formula  system  method  remark  result
free-standing (101) slab of polar orthorhombic (Pca21) ZrO2 with 8 cation layers  polar axis c, with 3 × (O replaced by NH) on each face per 37 Å² cell  r²SCAN+rVV10  not checked against measurements; it may have no barrier to the lower form; only metastable  avg. bond length (cation layer no. 7 from the +P surface) 2.151 angstrom; avg. bond length (cation layer no. 8 from the +P surface) 2.102 angstrom
isolated slab with 8 metal-atom layers built from bulk non-polar Pbcn Hf0.5Zr0.5O2 in the (011) orientation  indexed on a 4.9 × 5.7 × 5.2 Å cell, Hf and Zr in alternate planes, with 3 H2O taken up on each face per 38 Å² cell  r²SCAN+rVV10  not checked against measurements; sensitive to the arrangement of H  average bond distance in metal layer 7 counting from the face with the higher vacuum energy 2.089 angstrom; average bond distance in metal layer 8 counting from the face with the higher vacuum energy 2.085 angstrom